Computed values

[r2SCAN] a-InGaZnO4 at a low density of 5.24 g/cm³, O atom (bonded to 2 Ga and 1 Zn; 3.05 Å from the defect) at an O vacancy holding one H (charge +1; as H on metal; the missing O was bonded to 2 In and 2 Zn; nearest metals Zn at 1.7 Å, In at 2.3 Å, Zn at 2.4 Å, In at 2.8 Å and Zn at 4.3 Å) (remark: not checked against measurements; a learned potential made the glass; includes a lasting rearrangement of the glass; without the cell's charged background, about 0.2 eV higher per unit of positive charge; with the core hole its sign may differ): O 1s binding energy shift without final-state effects, relative to the O average in the defect-free film = 0.12 eV, change in the atom's initial-state O 1s binding energy on introducing the defect = -0.10 eV